First-principles data

Formula  System  Theory  Remark  Result
interstitial H in amorphous Ga2O3  180-atom sample no. 8  HSE06 + transition-state theory with r²SCAN prefactors  a learned potential made the glass; the activation energy is too high, to judge by measurements  common logarithm of the defect's diffusion coefficient in cm² s⁻¹, charge state +1, 100 °C -19.1; common logarithm of the defect's diffusion coefficient in cm² s⁻¹, charge state +1, 200 °C -15.5; common logarithm of the defect's diffusion coefficient in cm² s⁻¹, charge state +1, 300 °C -13.1; common logarithm of the defect's diffusion coefficient in cm² s⁻¹, charge state +1, 400 °C -11.4
interstitial hydrogen in amorphous indium gallium zinc oxide (In:Ga:Zn = 5:1:3)  168-atom supercell, sample 5  DD-PBE0 + transition-state theory with r²SCAN prefactors  a learned potential made the glass; the activation energy is too high, to judge by measurements  common logarithm of the defect's diffusion coefficient in cm² s⁻¹, charge state +1, 100 °C -22.6; common logarithm of the defect's diffusion coefficient in cm² s⁻¹, charge state +1, 200 °C -17.8; common logarithm of the defect's diffusion coefficient in cm² s⁻¹, charge state +1, 300 °C -14.6; common logarithm of the defect's diffusion coefficient in cm² s⁻¹, charge state +1, 400 °C -12.4
interstitial H in amorphous In-Zn oxide (In:Zn = 1:3)  153-atom sample no. 4  r²SCAN + transition-state theory  a learned potential made the glass; the activation energy is too high, to judge by measurements  common logarithm of the defect's diffusion coefficient in cm² s⁻¹, charge state +1, 100 °C -14.4; common logarithm of the defect's diffusion coefficient in cm² s⁻¹, charge state +1, 200 °C -11.6; common logarithm of the defect's diffusion coefficient in cm² s⁻¹, charge state +1, 300 °C -9.7; common logarithm of the defect's diffusion coefficient in cm² s⁻¹, charge state +1, 400 °C -8.5
oxygen vacancy in amorphous In–Ga–Zn–O (In:Ga:Zn = 1:2:1)  171-atom supercell, sample 8  DD-PBE0 + transition-state theory with r²SCAN prefactors  a learned potential made the glass; not checked against measurements; corrected for the glass's own relaxation  common logarithm of the defect's diffusion coefficient in cm² s⁻¹, charge state +2, 100 °C -19.4; common logarithm of the defect's diffusion coefficient in cm² s⁻¹, charge state +2, 200 °C -15.6; common logarithm of the defect's diffusion coefficient in cm² s⁻¹, charge state +2, 300 °C -13.2; common logarithm of the defect's diffusion coefficient in cm² s⁻¹, charge state +2, 400 °C -11.5
interstitial hydrogen in amorphous indium gallium zinc oxide (In:Ga:Zn = 5:1:6)  sample-averaged  HSE06 (relaxed in HSE06) + transition-state theory with r²SCAN prefactors  a learned potential made the glass; the activation energy is too high, to judge by measurements  log10 D (cm²/s) at 100 °C, E_F at the CBM, with trapping in charge state -1 -15.9; log10 D (cm²/s) at 200 °C, E_F at the CBM, with trapping in charge state -1 -12.8; log10 D (cm²/s) at 300 °C, E_F at the CBM, with trapping in charge state -1 -10.9; log10 D (cm²/s) at 400 °C, E_F at the CBM, with trapping in charge state -1 -9.5
interstitial H in amorphous InGaZnO4 of low density (4.75 g/cm³)  168-atom sample no. 1  r²SCAN + transition-state theory  a learned potential made the glass; the activation energy is too high, to judge by measurements  common logarithm of the defect's diffusion coefficient in cm² s⁻¹, charge state +1, 100 °C -15.8; common logarithm of the defect's diffusion coefficient in cm² s⁻¹, charge state +1, 200 °C -12.9; common logarithm of the defect's diffusion coefficient in cm² s⁻¹, charge state +1, 300 °C -11.0; common logarithm of the defect's diffusion coefficient in cm² s⁻¹, charge state +1, 400 °C -9.7
interstitial H in non-crystalline In-Zn oxide of metal ratio In:Zn = 1:1  sample-averaged  HSE06 (relaxed in HSE06) + transition-state theory with r²SCAN prefactors  a learned potential made the glass; the activation energy is too high, to judge by measurements  log10 D (cm²/s) at 100 °C, E_F at the CBM, with trapping in charge state -1 -17.4; log10 D (cm²/s) at 200 °C, E_F at the CBM, with trapping in charge state -1 -14.1; log10 D (cm²/s) at 300 °C, E_F at the CBM, with trapping in charge state -1 -11.9; log10 D (cm²/s) at 400 °C, E_F at the CBM, with trapping in charge state -1 -10.4
interstitial H in non-crystalline Ga-Zn oxide of metal ratio Ga:Zn = 2:1  168-atom supercell, sample 6  HSE06 + transition-state theory with r²SCAN prefactors  a learned potential made the glass; the activation energy is too high, to judge by measurements  common logarithm of the defect's diffusion coefficient in cm² s⁻¹, charge state +1, 100 °C -18.7; common logarithm of the defect's diffusion coefficient in cm² s⁻¹, charge state +1, 200 °C -15.0; common logarithm of the defect's diffusion coefficient in cm² s⁻¹, charge state +1, 300 °C -12.6; common logarithm of the defect's diffusion coefficient in cm² s⁻¹, charge state +1, 400 °C -10.9
interstitial hydrogen in amorphous indium gallium zinc oxide (In:Ga:Zn = 2:1:3)  162-atom supercell, sample 5  HSE06 + transition-state theory with r²SCAN prefactors  a learned potential made the glass; the activation energy is too high, to judge by measurements  common logarithm of the defect's diffusion coefficient in cm² s⁻¹, charge state +1, 100 °C -21.4; common logarithm of the defect's diffusion coefficient in cm² s⁻¹, charge state +1, 200 °C -17.1; common logarithm of the defect's diffusion coefficient in cm² s⁻¹, charge state +1, 300 °C -14.2; common logarithm of the defect's diffusion coefficient in cm² s⁻¹, charge state +1, 400 °C -12.3
oxygen vacancy in amorphous mixed In–Ga oxide, metal ratio In:Ga = 1:2  180-atom supercell, sample 7  HISS + transition-state theory with r²SCAN prefactors  a learned potential made the glass; not checked against measurements  common logarithm of the defect's diffusion coefficient in cm² s⁻¹, charge state +2, 100 °C -35.0; common logarithm of the defect's diffusion coefficient in cm² s⁻¹, charge state +2, 200 °C -27.6; common logarithm of the defect's diffusion coefficient in cm² s⁻¹, charge state +2, 300 °C -22.7; common logarithm of the defect's diffusion coefficient in cm² s⁻¹, charge state +2, 400 °C -19.3
interstitial hydrogen in amorphous indium gallium zinc oxide (In:Ga:Zn = 4:1:1)  174-atom supercell, sample 4  HISS + transition-state theory with r²SCAN prefactors  a learned potential made the glass; the activation energy is too high, to judge by measurements  common logarithm of the defect's diffusion coefficient in cm² s⁻¹, charge state +1, 100 °C -21.0; common logarithm of the defect's diffusion coefficient in cm² s⁻¹, charge state +1, 200 °C -16.7; common logarithm of the defect's diffusion coefficient in cm² s⁻¹, charge state +1, 300 °C -13.9; common logarithm of the defect's diffusion coefficient in cm² s⁻¹, charge state +1, 400 °C -11.9
oxygen vacancy in amorphous mixed In–Zn oxide, metal ratio In:Zn = 5:1  174-atom supercell, sample 1  HISS + transition-state theory with r²SCAN prefactors  a learned potential made the glass; not checked against measurements  common logarithm of the defect's diffusion coefficient in cm² s⁻¹, charge state +2, 100 °C -17.0; common logarithm of the defect's diffusion coefficient in cm² s⁻¹, charge state +2, 200 °C -13.8; common logarithm of the defect's diffusion coefficient in cm² s⁻¹, charge state +2, 300 °C -11.6; common logarithm of the defect's diffusion coefficient in cm² s⁻¹, charge state +2, 400 °C -10.2
oxygen vacancy in amorphous In–Ga–Zn–O (In:Ga:Zn = 10:1:1)  177-atom supercell, sample 5  HSE06 (relaxed in HSE06) + transition-state theory with r²SCAN prefactors  a learned potential made the glass; not checked against measurements  common logarithm of the defect's diffusion coefficient in cm² s⁻¹, charge state +2, 100 °C -20.1; common logarithm of the defect's diffusion coefficient in cm² s⁻¹, charge state +2, 200 °C -16.4; common logarithm of the defect's diffusion coefficient in cm² s⁻¹, charge state +2, 300 °C -14.1; common logarithm of the defect's diffusion coefficient in cm² s⁻¹, charge state +2, 400 °C -12.4
interstitial H in non-crystalline Ga-Zn oxide of metal ratio Ga:Zn = 1:1  162-atom supercell, sample 8  DD-PBE0 + transition-state theory with r²SCAN prefactors  a learned potential made the glass; the activation energy is too high, to judge by measurements  log10 D (cm²/s) at 100 °C, E_F at the CBM, with trapping in charge state -1 -19.4; log10 D (cm²/s) at 200 °C, E_F at the CBM, with trapping in charge state -1 -15.5; log10 D (cm²/s) at 300 °C, E_F at the CBM, with trapping in charge state -1 -13.0; log10 D (cm²/s) at 400 °C, E_F at the CBM, with trapping in charge state -1 -11.2
an O vacancy in amorphous In-Ga-Zn oxide (In:Ga:Zn = 3:2:1)  174-atom sample no. 8  DD-PBE0 + transition-state theory with r²SCAN prefactors  a learned potential made the glass; not checked against measurements  common logarithm of the defect's diffusion coefficient in cm² s⁻¹, charge state +2, 100 °C -20.8; common logarithm of the defect's diffusion coefficient in cm² s⁻¹, charge state +2, 200 °C -16.8; common logarithm of the defect's diffusion coefficient in cm² s⁻¹, charge state +2, 300 °C -14.2; common logarithm of the defect's diffusion coefficient in cm² s⁻¹, charge state +2, 400 °C -12.3
interstitial hydrogen in amorphous indium gallium zinc oxide (In:Ga:Zn = 2:3:1)  174-atom supercell, sample 8  DD-PBE0 + transition-state theory with r²SCAN prefactors  a learned potential made the glass; the activation energy is too high, to judge by measurements; the highest saddle's energy is only estimated  common logarithm of the defect's diffusion coefficient in cm² s⁻¹, charge state +1, 100 °C -19.0; common logarithm of the defect's diffusion coefficient in cm² s⁻¹, charge state +1, 200 °C -15.3; common logarithm of the defect's diffusion coefficient in cm² s⁻¹, charge state +1, 300 °C -12.8; common logarithm of the defect's diffusion coefficient in cm² s⁻¹, charge state +1, 400 °C -11.1